Relaxed structures from a DFT study of a Ge vacancy near the interface of HfO2 on Ge(001)

They can include metastable forms and reference structures, such as a clean host or a free molecule. Learned potentials proposed many of the starting structures, and made any amorphous part.

A periodic cell (Ge87H4Hf37O86, charge +2), relaxed in HSE06:
214
Lattice="11.3521 0 0 0 11.3521 0 -0.0988 -0.4446 27.7928" pbc="T T T"
Ge 0.359 2.479 0.5
Ge 8.176 5.543 0.532
Ge 5.898 7.953 0.517
Ge 11.123 8.782 0.499
Ge 2.663 0.128 0.592
Ge 5.142 3.271 0.657
Ge 3.326 5.025 0.659
Ge 8.826 11.267 0.722
Ge 9.847 7.037 1.708
Ge 7.107 9.794 1.738
Ge 4.235 1.414 1.932
Ge 1.485 4.125 1.95
Ge 6.965 4.119 2.047
Ge 4.23 6.915 1.954
Ge 1.332 9.957 1.976
Ge 10.127 1.399 2.089
Ge 11.329 5.639 3.18
Ge 5.705 11.259 3.199
Ge 8.517 8.436 3.273
Ge 2.819 8.464 3.264
Ge 8.54 2.779 3.359
Ge 2.821 2.717 3.45
Ge 5.678 5.63 3.469
Ge 0.061 11.293 3.55
Ge 7.123 1.292 4.699
Ge 9.961 4.253 4.72
Ge 1.407 7.02 4.673
Ge 4.288 9.879 4.68
Ge 4.259 4.169 4.812
Ge 7.121 7.077 4.788
Ge 9.914 9.826 4.779
Ge 1.472 1.363 4.921
Ge 5.734 2.742 6.149
Ge 2.839 5.634 6.146
Ge 0.024 8.419 6.15
Ge 2.945 -0.069 6.206
Ge 8.527 -0.066 6.171
Ge 0.014 2.835 6.205
Ge 8.554 5.652 6.167
Ge 5.683 8.493 6.17
Ge 1.477 9.857 7.535
Ge 4.354 1.366 7.631
Ge 9.941 1.379 7.589
Ge 1.466 4.245 7.608
Ge 7.14 4.192 7.558
Ge 4.257 7.047 7.579
Ge 9.971 7.031 7.607
Ge 7.124 9.897 7.591
Ge 0.053 -0.087 8.956
Ge 5.764 -0.057 9.049
Ge 2.899 2.814 9.008
Ge 8.606 2.861 9.023
Ge 5.727 5.643 8.974
Ge 0.067 5.659 9.034
Ge 2.817 8.447 9.021
Ge 8.567 8.496 9.001
Ge 1.484 1.336 10.358
Ge 7.24 1.373 10.398
Ge 4.276 4.292 10.435
Ge 7.231 6.981 10.384
Ge 10.211 9.687 10.435
Ge 4.275 9.881 10.387
Ge 9.996 4.298 10.481
Ge 1.196 7.303 10.495
Ge 5.684 8.357 11.713
Ge 2.832 -0.103 11.821
Ge 8.83 0.01 11.843
Ge 0.083 2.748 11.784
Ge 5.794 2.824 11.833
Ge 2.751 5.798 11.881
Ge 8.922 6.017 11.934
Ge 7.472 4.275 12.903
Ge 7.092 10.004 12.904
Ge 4.284 1.375 13.146
Ge 1.317 9.729 13.089
Ge 1.486 4.163 13.234
Ge 4.258 7.082 13.328
Ge 10.163 1.413 13.446
Ge 6.097 5.722 14.219
Ge 5.59 -0.172 14.45
Ge 9.113 3.413 14.517
Ge 8.164 8.647 14.601
Ge 3.101 8.893 14.591
Ge 0.465 0.033 14.745
Ge 2.737 2.535 14.651
O 6.951 7.295 14.744
Ge 11.225 4.779 14.921
O 4.43 10.05 15.29
O 0.159 6.589 15.404
O 1.608 1.331 15.492
H 6.407 0.454 15.611
Ge 10.046 7.554 15.734
O 6.23 5.278 15.983
O 11.1 10.557 16.122
O 3.432 2.905 16.234
O 8.464 3.151 16.17
H 0.33 4.079 16.212
O 2.533 8.482 16.238
O 7.689 9.039 16.321
O 3.123 5.685 16.444
O 8.935 6.324 16.531
Hf 6.6 7.211 16.845
O 5.011 8.119 17.223
Hf 1.851 6.885 17.338
O 4.346 0.662 17.397
Hf 7.307 4.099 17.418
O 10.435 8.317 17.397
Hf 4.088 9.916 17.486
O 2.204 10.736 17.463
O 8.169 0.51 17.623
Hf 2.386 1.401 17.617
O 5.641 3.052 17.586
Hf 3.873 4.367 17.689
O 0.171 5.856 18.014
Hf 0.396 10.08 18.023
O 0.281 1.044 18.123
Hf 6.221 1.158 18.068
O 2.047 3.377 18.169
Hf 8.052 9.893 18.176
O 6.087 10.389 18.197
O 5.758 5.697 18.338
Hf 9.711 6.629 18.434
O 7.798 7.755 18.613
Hf 9.757 1.462 18.657
O 8.235 5.237 18.814
O 1.591 8.393 18.793
O 2.68 5.741 18.92
O 7.897 2.675 18.968
O 10.355 3.44 18.989
O 9.857 10.492 19.022
Hf 0.766 4.325 19.323
O 3.928 9.874 19.53
O 2.772 1.223 19.745
O 5.649 0.993 19.927
O 4.145 3.825 19.882
Hf 6.646 6.473 19.933
O 0.897 10.554 19.985
O 7.639 10.264 20.17
O 10.045 6.104 20.327
Hf 8.894 3.982 20.473
O 5.914 8.194 20.507
O 10.027 1.298 20.663
Hf 2.372 9.175 20.679
Hf 5.652 10.289 20.664
O 1.16 2.961 20.801
Hf 4.285 2.114 20.891
Hf 3.27 5.491 20.878
O 1.1 5.496 21.037
Hf 1.136 0.924 21.091
O 7.666 5.38 21.247
Hf 9.395 10.501 21.174
O 3.269 7.409 21.303
O 5.243 5.815 21.469
O 10.312 3.851 21.906
O 9.437 8.587 21.875
Hf 10.913 6.791 22.023
O 0.826 8.346 22.028
O 4.145 9.591 22.018
O 7.924 3.036 22.061
O 2.02 10.746 22.132
O 5.357 0.375 22.32
O 10.929 -0.282 22.394
O 2.972 1.684 22.362
Hf 5.081 7.799 22.418
O 8.308 0.256 22.483
O 2.905 4.407 22.532
O 5.177 3.117 22.554
Hf 0.879 3.935 22.631
O 6.687 9.285 22.725
Hf 9.556 1.942 22.849
Hf 6.616 4.512 22.78
O 0.346 1.975 23.232
O 6.696 6.755 23.314
Hf 3.617 -0.122 23.394
O 9.44 6.433 23.362
O 0.568 5.764 23.541
Hf 0.627 9.764 23.506
Hf 8.296 8.195 23.647
Hf 6.723 -0.177 23.861
Hf 3.711 3.275 23.994
O 4.559 7.513 24.332
O 2.487 9.765 24.311
O 9.502 3.399 24.443
O 10.332 8.962 24.43
O 1.686 3.666 24.644
O 9.582 0.958 24.695
O 7.292 4.684 24.65
O 4.795 4.753 24.712
O 4.987 10.482 24.707
O 3.003 1.415 24.856
O 6.997 1.575 24.884
O 8.006 9.912 24.869
Hf 9.245 5.387 25.097
O 0.378 -0.269 25.162
Hf 0.999 1.657 25.231
Hf 6.038 6.336 25.288
O 8.041 7.068 25.439
Hf 1.359 5.702 25.505
Hf 9.773 10.519 25.626
O 2.132 7.481 25.742
Hf 3.617 8.81 25.666
Hf 8.537 2.269 25.866
O 10.901 5.718 26.165
O 10.995 2.358 26.65
O 5.211 7.802 26.673
O 8.584 4.139 26.907
O 2.556 4.872 26.875
O 8.605 0.471 27.024
H 5.509 2.453 27.028
H 0.365 7.966 26.994
O 3.301 9.992 27.222
O 1.538 0.952 27.522
O 6.713 6.071 27.582
O 9.904 9.687 27.597

A periodic cell (Ge87H4Hf37O86, charge +1, net moment 1 μB), relaxed in HSE06:
214
Lattice="11.3521 0 0 0 11.3521 0 -0.0988 -0.4446 27.7928" pbc="T T T"
Ge 0.354 2.48 0.504
Ge 8.169 5.542 0.532
Ge 5.892 7.951 0.518
Ge 11.117 8.781 0.506
Ge 2.658 0.128 0.593
Ge 5.134 3.271 0.664
Ge 3.317 5.025 0.675
Ge 8.821 11.266 0.726
Ge 9.841 7.035 1.713
Ge 7.1 9.791 1.744
Ge 4.229 1.411 1.938
Ge 1.48 4.119 1.965
Ge 4.228 6.915 1.964
Ge 1.328 9.956 1.98
Ge 10.122 1.4 2.095
Ge 6.961 4.119 2.052
Ge 11.325 5.639 3.191
Ge 5.697 11.257 3.211
Ge 8.514 8.436 3.281
Ge 2.814 8.463 3.274
Ge 8.537 2.783 3.37
Ge 2.817 2.708 3.464
Ge 5.681 5.631 3.48
Ge 0.056 11.29 3.555
Ge 7.121 1.291 4.708
Ge 9.96 4.258 4.737
Ge 1.404 7.018 4.686
Ge 4.278 9.876 4.696
Ge 4.257 4.168 4.819
Ge 7.125 7.079 4.803
Ge 9.91 9.826 4.792
Ge 1.465 1.353 4.935
Ge 2.924 -0.086 6.233
Ge 8.523 -0.064 6.182
Ge 5.731 2.743 6.157
Ge 0.011 2.831 6.213
Ge 2.841 5.631 6.156
Ge 8.567 5.668 6.193
Ge 0.021 8.419 6.164
Ge 5.682 8.494 6.179
Ge 4.346 1.361 7.636
Ge 9.948 1.374 7.604
Ge 1.459 4.242 7.615
Ge 7.144 4.198 7.563
Ge 4.254 7.055 7.588
Ge 1.459 9.841 7.58
Ge 7.127 9.888 7.602
Ge 9.985 7.045 7.651
Ge 0.006 -0.112 8.99
Ge 5.757 -0.058 9.049
Ge 2.901 2.811 9.013
Ge 8.602 2.864 9.023
Ge 5.733 5.647 8.973
Ge 2.792 8.397 9.049
Ge 8.598 8.55 9.033
Ge 0.116 5.677 9.057
Ge 1.47 1.329 10.348
Ge 7.21 1.397 10.404
Ge 4.295 4.281 10.441
Ge 7.244 7 10.368
Ge 4.263 9.867 10.373
Ge 10.011 4.306 10.465
Ge 1.196 7.291 10.608
Ge 10.219 9.691 10.572
Ge 5.688 8.36 11.709
Ge 2.824 -0.11 11.809
Ge 8.794 0.069 11.813
Ge 0.083 2.75 11.784
Ge 5.792 2.834 11.825
Ge 2.798 5.758 11.845
Ge 8.935 6.028 11.918
Ge 7.492 4.278 12.896
Ge 7.086 10.034 12.88
Ge 4.28 1.374 13.134
Ge 1.308 9.721 13.083
Ge 1.509 4.165 13.218
Ge 4.268 7.064 13.318
Ge 10.149 1.423 13.446
Ge 6.123 5.734 14.2
Ge 5.588 -0.172 14.443
Ge 9.136 3.427 14.517
Ge 2.733 2.532 14.643
Ge 8.181 8.669 14.575
Ge 3.106 8.881 14.573
Ge 0.453 0.033 14.732
O 6.979 7.308 14.733
Ge 11.254 4.789 14.913
O 4.43 10.049 15.287
O 0.203 6.602 15.447
O 1.603 1.33 15.497
H 6.393 0.461 15.612
Ge 10.073 7.571 15.726
O 6.263 5.288 15.974
O 11.093 10.565 16.124
O 3.428 2.902 16.233
O 8.484 3.16 16.177
H 0.365 4.08 16.2
O 2.554 8.48 16.24
O 7.709 9.049 16.312
O 3.124 5.682 16.445
O 8.955 6.344 16.526
Hf 6.626 7.218 16.824
O 5.035 8.119 17.215
Hf 1.842 6.882 17.317
O 4.339 0.654 17.389
Hf 7.31 4.1 17.407
O 10.445 8.327 17.409
Hf 4.081 9.903 17.463
O 2.198 10.731 17.461
O 8.162 0.516 17.62
Hf 2.381 1.398 17.596
O 5.643 3.05 17.575
Hf 3.871 4.362 17.687
O 0.168 5.852 18.023
Hf 0.389 10.081 18.016
O 0.28 1.047 18.13
Hf 6.211 1.155 18.051
O 2.052 3.367 18.175
Hf 8.05 9.897 18.167
O 6.083 10.386 18.198
O 5.749 5.69 18.333
Hf 9.716 6.636 18.429
O 7.8 7.761 18.608
Hf 9.753 1.466 18.653
O 8.236 5.244 18.8
O 1.59 8.387 18.787
O 2.672 5.732 18.918
O 7.903 2.682 18.974
O 10.359 3.44 18.989
O 9.85 10.502 19.019
Hf 0.772 4.324 19.32
O 3.922 9.866 19.516
O 2.773 1.216 19.749
O 5.645 0.996 19.915
O 4.146 3.822 19.884
Hf 6.641 6.476 19.914
O 0.889 10.546 19.983
O 7.635 10.264 20.168
O 10.04 6.103 20.328
Hf 8.898 3.99 20.463
O 5.91 8.196 20.499
Hf 5.645 10.289 20.642
O 10.028 1.298 20.661
Hf 2.368 9.171 20.665
O 1.16 2.961 20.803
Hf 4.284 2.111 20.89
Hf 3.268 5.49 20.874
O 1.098 5.495 21.037
Hf 1.136 0.922 21.076
O 7.662 5.384 21.231
Hf 9.392 10.504 21.169
O 3.267 7.408 21.299
O 5.24 5.817 21.462
O 10.312 3.851 21.906
O 9.434 8.59 21.874
Hf 10.911 6.786 22.021
O 0.822 8.344 22.025
O 4.145 9.593 22.006
O 7.926 3.043 22.054
O 2.017 10.745 22.124
O 5.355 0.377 22.309
O 10.924 -0.281 22.393
O 2.971 1.685 22.363
Hf 5.081 7.801 22.409
O 8.305 0.261 22.477
O 2.905 4.409 22.533
O 5.177 3.123 22.557
Hf 0.88 3.932 22.631
O 6.686 9.281 22.725
Hf 9.557 1.944 22.846
Hf 6.619 4.517 22.765
O 0.342 1.978 23.24
O 6.692 6.753 23.308
Hf 3.614 -0.122 23.385
O 9.435 6.43 23.359
O 0.565 5.761 23.54
Hf 0.623 9.765 23.5
Hf 8.293 8.194 23.644
Hf 6.722 -0.178 23.852
Hf 3.709 3.277 23.997
O 4.558 7.517 24.324
O 2.484 9.766 24.304
O 9.49 3.398 24.44
O 10.33 8.961 24.428
O 1.688 3.667 24.649
O 7.278 4.684 24.641
O 9.577 0.956 24.692
O 4.773 4.756 24.739
O 4.984 10.483 24.698
O 3.004 1.414 24.855
O 6.992 1.57 24.882
O 8.005 9.913 24.864
Hf 9.234 5.384 25.096
O 0.375 -0.271 25.161
Hf 1 1.654 25.238
Hf 6.027 6.335 25.286
O 8.034 7.067 25.434
Hf 1.354 5.7 25.509
Hf 9.771 10.518 25.627
O 2.131 7.479 25.73
Hf 3.613 8.811 25.662
Hf 8.533 2.263 25.866
O 10.891 5.718 26.157
O 10.99 2.358 26.649
O 5.202 7.802 26.671
O 8.573 4.138 26.9
O 2.53 4.882 26.897
O 8.603 0.469 27.023
H 5.498 2.454 27.033
H 0.354 7.964 26.997
O 3.29 9.997 27.212
O 1.534 0.955 27.517
O 6.706 6.07 27.575
O 9.899 9.687 27.595

A periodic cell (Ge87H4Hf37O86, charge +1, net moment 1 μB), relaxed in HSE06:
214
Lattice="11.3521 0 0 0 11.3521 0 -0.0988 -0.4446 27.7928" pbc="T T T"
Ge 0.363 2.437 0.507
Ge 8.167 5.518 0.53
Ge 5.888 7.932 0.515
Ge 11.118 8.75 0.476
Ge 2.659 0.081 0.613
Ge 5.116 3.228 0.64
Ge 3.303 4.993 0.659
Ge 8.832 11.234 0.697
Ge 9.845 6.999 1.69
Ge 7.108 9.763 1.725
Ge 4.226 1.375 1.938
Ge 4.224 6.874 1.948
Ge 1.479 4.076 1.961
Ge 6.949 4.07 2.023
Ge 1.322 9.901 1.977
Ge 10.119 1.354 2.085
Ge 11.311 5.587 3.167
Ge 5.696 11.211 3.189
Ge 8.515 2.72 3.338
Ge 2.803 8.404 3.259
Ge 8.507 8.386 3.256
Ge 2.807 2.664 3.456
Ge 5.664 5.572 3.455
Ge 0.044 11.239 3.542
Ge 7.107 1.235 4.692
Ge 9.936 4.19 4.696
Ge 1.391 6.955 4.659
Ge 4.275 9.824 4.663
Ge 4.248 4.113 4.806
Ge 7.106 7.02 4.769
Ge 9.903 9.761 4.768
Ge 1.455 1.303 4.916
Ge 5.708 2.672 6.143
Ge 2.814 5.565 6.131
Ge 8.529 5.582 6.143
Ge 0.014 8.351 6.137
Ge -0.019 2.772 6.186
Ge 5.661 8.428 6.152
Ge 2.929 11.218 6.193
Ge 8.5 11.206 6.151
Ge 7.113 4.128 7.542
Ge 1.473 9.781 7.522
Ge 4.328 1.297 7.627
Ge 9.925 1.284 7.557
Ge 1.442 4.169 7.587
Ge 9.955 6.948 7.575
Ge 4.218 6.991 7.557
Ge 7.093 9.827 7.582
Ge 5.659 5.555 8.941
Ge 0.039 11.177 8.925
Ge 5.724 -0.137 9.049
Ge 2.851 2.729 8.999
Ge 8.549 2.736 8.976
Ge 0.074 5.613 9.013
Ge 2.808 8.387 9.028
Ge 8.578 8.43 8.96
Ge 7.128 6.99 10.299
Ge 1.47 1.211 10.352
Ge 7.204 1.279 10.401
Ge 10.077 4.092 10.359
Ge 4.195 4.239 10.42
Ge 10.21 9.595 10.405
Ge 4.26 9.804 10.425
Ge 1.176 7.25 10.507
Ge 8.616 5.57 11.608
Ge 8.799 -0.133 11.798
Ge 0.079 2.596 11.79
Ge 5.659 2.715 11.772
Ge 5.694 8.328 11.771
Ge 2.701 5.733 11.921
Ge 2.782 11.139 11.861
Ge 7.298 4.066 12.958
Ge 7.185 9.874 12.996
Ge 4.215 1.305 13.154
Ge 1.39 4.089 13.235
Ge 1.301 9.626 13.215
Ge 4.257 7.022 13.345
Ge 10.118 1.219 13.403
Ge 6.121 5.712 14.238
Ge 5.666 -0.168 14.401
Ge 8.975 3.132 14.453
Ge 10.853 4.682 14.622
Ge 8.395 8.517 14.627
Ge 3.2 8.893 14.625
Ge 2.687 2.511 14.671
O 7.027 7.257 14.667
Ge 0.434 -0.033 14.852
Ge 10.225 6.922 15.237
O 4.525 10.061 15.24
H 6.465 0.518 15.537
O 1.559 1.319 15.503
H -0.013 4.316 16.039
O 6.27 5.271 15.972
O 0.353 7.512 15.953
O 8.369 3.078 16.128
O 3.441 2.898 16.203
O 10.989 10.646 16.25
O 2.798 8.552 16.308
O 7.838 9.01 16.275
O 3.098 5.706 16.429
O 9.01 6.376 16.521
Hf 6.695 7.233 16.804
O 5.129 8.141 17.196
Hf 1.836 6.998 17.292
O 4.374 0.634 17.366
Hf 7.293 4.078 17.447
Hf 4.128 9.905 17.477
O 2.192 10.736 17.479
O 8.207 0.515 17.616
O 5.64 3.022 17.606
Hf 2.406 1.387 17.665
Hf 3.863 4.407 17.673
Hf 6.253 1.102 18.036
O 0.187 5.915 18.027
Hf 0.349 10.133 18.137
O 0.337 1.12 18.199
O 2.067 3.386 18.151
O 10.098 8.677 18.163
Hf 8.247 9.863 18.188
O 6.158 10.363 18.201
O 5.715 5.642 18.317
Hf 9.748 6.753 18.392
O 7.691 7.744 18.578
Hf 9.774 1.525 18.689
O 8.224 5.293 18.776
O 1.605 8.444 18.806
O 2.683 5.733 18.927
O 7.953 2.719 18.98
O 10.396 3.516 18.991
O 9.87 10.835 19.159
Hf 0.813 4.397 19.29
O 3.956 9.875 19.511
O 2.816 1.239 19.768
O 5.703 0.992 19.914
O 4.167 3.832 19.916
Hf 6.622 6.478 19.868
O 0.917 10.597 20.04
O 7.699 10.179 20.17
O 10.04 6.122 20.311
Hf 8.956 4.095 20.439
O 5.906 8.197 20.507
Hf 5.704 10.281 20.602
Hf 2.394 9.204 20.671
O 10.084 1.445 20.759
O 1.203 3.03 20.803
Hf 4.344 2.121 20.896
Hf 3.282 5.508 20.876
O 1.115 5.549 21.046
Hf 1.15 0.997 21.113
O 7.669 5.45 21.213
Hf 9.408 10.567 21.21
O 3.284 7.436 21.3
O 5.244 5.833 21.479
O 10.326 3.964 21.939
O 9.461 8.635 21.917
O 7.953 3.114 22.035
Hf 10.903 6.823 21.996
O 0.843 8.367 22.012
O 4.171 9.629 21.998
O 2.034 10.787 22.149
O 5.377 0.409 22.315
O 10.947 -0.267 22.427
O 3.006 1.724 22.365
Hf 5.088 7.824 22.395
O 8.303 0.332 22.475
O 5.197 3.16 22.585
Hf 0.894 4.004 22.616
O 2.924 4.474 22.572
Hf 6.644 4.558 22.73
O 6.707 9.311 22.727
Hf 9.56 2.019 22.814
O 0.366 2.018 23.189
O 6.696 6.782 23.316
Hf 3.634 -0.097 23.377
O 9.432 6.456 23.355
O 0.572 5.828 23.549
Hf 0.652 9.765 23.494
Hf 8.301 8.22 23.641
Hf 6.729 -0.155 23.843
Hf 3.71 3.31 24.002
O 4.562 7.531 24.326
O 2.513 9.77 24.303
O 9.517 3.434 24.454
O 10.366 8.965 24.456
O 1.665 3.703 24.648
O 7.28 4.709 24.624
O 9.648 0.996 24.685
O 5 10.515 24.71
O 4.746 4.764 24.828
O 8.041 9.95 24.846
O 2.969 1.442 24.852
O 7.036 1.58 24.895
Hf 9.233 5.42 25.08
O 0.416 -0.262 25.165
Hf 0.964 1.686 25.167
Hf 6.025 6.342 25.27
Hf 1.341 5.723 25.499
O 8.034 7.086 25.451
Hf 9.812 10.538 25.604
Hf 3.626 8.817 25.653
O 2.143 7.491 25.763
Hf 8.577 2.273 25.858
O 10.882 5.744 26.166
O 11.008 2.347 26.668
O 5.214 7.798 26.679
O 8.577 4.135 26.906
O 2.482 4.876 26.917
O 8.632 0.462 27.023
H 5.477 2.384 27.019
H 0.383 7.945 26.982
O 3.327 9.968 27.249
O 1.527 0.895 27.577
O 6.71 6.057 27.605
O 9.912 9.661 27.584

A periodic cell (Ge87H4Hf37O86), relaxed in HSE06:
214
Lattice="11.3521 0 0 0 11.3521 0 -0.0988 -0.4446 27.7928" pbc="T T T"
Ge 0.349 2.426 0.513
Ge 8.148 5.509 0.526
Ge 5.87 7.925 0.511
Ge 11.103 8.74 0.479
Ge 2.644 0.059 0.622
Ge 5.086 3.219 0.639
Ge 3.27 4.986 0.67
Ge 8.821 11.222 0.689
Ge 9.824 6.991 1.692
Ge 7.092 9.753 1.721
Ge 4.206 1.362 1.944
Ge 4.206 6.866 1.949
Ge 1.458 4.06 1.979
Ge 6.925 4.06 2.021
Ge 1.301 9.889 1.989
Ge 10.098 1.344 2.087
Ge 11.283 5.574 3.17
Ge 5.68 11.196 3.19
Ge 8.489 2.706 3.341
Ge 2.779 8.388 3.266
Ge 8.486 8.382 3.263
Ge 2.787 2.647 3.469
Ge 5.642 5.561 3.459
Ge 0.022 11.232 3.55
Ge 7.085 1.219 4.696
Ge 9.911 4.177 4.702
Ge 1.357 6.942 4.662
Ge 4.254 9.81 4.664
Ge 4.222 4.105 4.817
Ge 7.086 7.008 4.773
Ge 9.873 9.767 4.783
Ge 1.432 1.292 4.932
Ge 5.685 2.654 6.143
Ge 2.77 5.552 6.138
Ge -0.021 8.34 6.138
Ge 11.312 2.766 6.201
Ge 8.507 5.567 6.152
Ge 5.637 8.414 6.155
Ge 2.908 11.2 6.201
Ge 8.482 11.221 6.182
Ge 7.094 4.099 7.541
Ge 4.181 6.972 7.549
Ge 1.441 9.765 7.518
Ge 4.304 1.284 7.635
Ge 9.908 1.309 7.604
Ge 1.409 4.161 7.62
Ge 9.929 6.938 7.588
Ge 7.071 9.814 7.582
Ge 5.602 5.506 8.905
Ge 0.014 11.156 8.935
Ge 5.717 -0.141 9.048
Ge 2.822 2.706 9.018
Ge 8.554 2.791 9.041
Ge 2.779 8.379 9.023
Ge 8.531 8.405 8.968
Ge 0.05 5.625 9.051
Ge 7.032 6.937 10.239
Ge 1.423 1.208 10.377
Ge 7.214 1.264 10.398
Ge 4.181 4.196 10.441
Ge 10.198 9.554 10.4
Ge 4.212 9.818 10.399
Ge 10.026 4.203 10.482
Ge 1.193 7.238 10.549
Ge 8.531 5.739 11.739
Ge 5.624 8.301 11.696
Ge 8.795 -0.171 11.779
Ge 0.028 2.595 11.825
Ge 5.69 2.68 11.779
Ge 2.783 11.143 11.881
Ge 2.696 5.674 11.963
Ge 7.317 9.629 12.896
Ge 7.305 4.034 12.984
Ge 4.368 1.165 13.179
Ge 1.342 9.573 13.213
Ge 1.45 3.968 13.274
Ge 4.274 6.982 13.344
Ge 10.091 1.163 13.418
Ge 8.738 7.629 13.47
Ge 6.112 5.645 14.289
O 7.199 7.139 14.412
Ge 5.865 10.974 14.392
Ge 8.996 3.104 14.491
Ge 3.246 8.851 14.638
Ge 2.79 2.375 14.661
Ge 0.441 -0.09 14.84
Ge 10.983 4.505 14.777
Ge 10.382 6.801 15.173
O 4.601 9.989 15.224
H 6.611 0.372 15.518
O 1.612 1.222 15.468
O 0.459 7.522 15.864
O 6.355 5.403 16.033
O 8.317 3.118 16.133
H 0.093 3.997 16.15
O 3.419 2.842 16.222
O 2.89 8.509 16.333
O 7.851 9.277 16.277
O 11.028 10.638 16.263
O 3.098 5.665 16.441
O 9.097 6.557 16.435
Hf 7.003 7.567 16.533
O 5.299 8.117 17.181
O 4.409 0.583 17.346
Hf 1.865 6.985 17.291
Hf 7.215 4.122 17.45
Hf 4.211 9.847 17.481
O 2.235 10.698 17.492
O 8.212 0.583 17.644
O 5.608 2.983 17.562
Hf 2.432 1.346 17.67
Hf 3.848 4.374 17.707
O 0.194 5.908 17.973
Hf 6.254 1.112 18.051
Hf 8.281 9.906 18.145
Hf 0.376 10.143 18.144
O 0.359 1.119 18.195
O 2.06 3.349 18.173
O 10.157 8.702 18.195
O 6.176 10.377 18.282
Hf 9.776 6.791 18.363
O 5.6 5.421 18.469
O 7.75 7.77 18.495
Hf 9.786 1.553 18.693
O 8.239 5.345 18.691
O 1.621 8.428 18.813
O 2.662 5.718 18.939
O 7.955 2.774 19.007
O 10.406 3.533 18.983
O 9.895 10.873 19.153
Hf 0.826 4.406 19.286
O 3.971 9.845 19.5
Hf 6.603 6.511 19.726
O 2.828 1.21 19.787
O 5.712 1.013 19.931
O 4.096 3.79 19.965
O 0.92 10.593 20.055
O 7.725 10.184 20.188
O 10.056 6.138 20.281
Hf 8.948 4.146 20.392
O 5.907 8.204 20.473
Hf 5.732 10.285 20.573
Hf 2.408 9.206 20.663
O 10.108 1.447 20.767
O 1.198 3.033 20.805
Hf 4.342 2.105 20.933
Hf 3.289 5.5 20.888
Hf 1.151 0.999 21.115
O 7.634 5.502 21.115
O 1.113 5.552 21.052
Hf 9.423 10.584 21.194
O 3.284 7.44 21.291
O 5.232 5.841 21.478
O 10.314 3.984 21.92
O 9.474 8.643 21.919
O 7.95 3.16 21.998
Hf 10.895 6.829 21.983
O 0.848 8.36 22.013
O 4.182 9.643 21.987
O 2.035 10.787 22.158
O 5.37 0.436 22.332
O 10.951 -0.273 22.441
O 2.99 1.731 22.388
Hf 5.097 7.829 22.357
O 8.307 0.359 22.468
O 5.188 3.198 22.617
Hf 0.882 4.014 22.608
O 2.91 4.504 22.607
Hf 6.645 4.602 22.661
O 6.712 9.324 22.711
Hf 9.543 2.048 22.791
O 0.346 2.032 23.182
O 9.407 6.452 23.332
O 6.691 6.794 23.295
Hf 3.631 -0.094 23.381
O 0.544 5.834 23.55
Hf 0.653 9.755 23.488
Hf 8.295 8.228 23.621
Hf 6.726 -0.149 23.828
Hf 3.697 3.332 24.029
O 4.563 7.544 24.304
O 2.512 9.771 24.307
O 9.491 3.443 24.446
O 10.368 8.957 24.462
O 7.237 4.722 24.581
O 9.664 1.008 24.682
O 1.636 3.71 24.657
O 5.001 10.518 24.712
O 8.045 9.957 24.831
O 2.944 1.453 24.865
O 7.039 1.575 24.9
O 4.679 4.775 24.932
Hf 0.936 1.69 25.148
Hf 9.197 5.428 25.059
O 0.419 -0.268 25.17
Hf 5.999 6.342 25.248
O 8.012 7.089 25.441
Hf 1.306 5.721 25.498
Hf 3.619 8.809 25.644
Hf 9.814 10.538 25.592
O 2.139 7.481 25.755
Hf 8.579 2.268 25.853
O 10.841 5.756 26.153
O 10.999 2.344 26.677
O 5.201 7.792 26.676
O 8.544 4.135 26.893
O 8.631 0.454 27.02
H 5.45 2.37 27.021
O 2.393 4.88 26.961
H 0.389 7.933 26.996
O 3.314 9.95 27.256
O 1.506 0.873 27.603
O 6.698 6.056 27.611
O 9.903 9.65 27.578
